We ran ωB97X-D3(BJ) on the product complex of the gas-phase reaction RuCp2 + SiCl(OSiH3)3 → RuCpCl + Si(OSiH3)3(cyclo[CHCHCHCHCH]) (singlet; second reactant: a molecular model of a chloride; surface modeled: silica) and found that its Ru-H Mayer bond order (longer additional bond between the two reactants) is 0.39 and its total Hirshfeld charge on the first reactant's atoms is 0.25 e.